Computed values

[GGA-PBE] monoclinic MoNbAs4 [C2/m], (100)-oriented surface, 4.2 Å thick layer: computed band gap = 0.00 eV
[MACE-MPA-0 (machine-learned potential)] CuSn4 [Ccce], (110) surface, 8.3 Å film: surface energy = 0.36 J/m²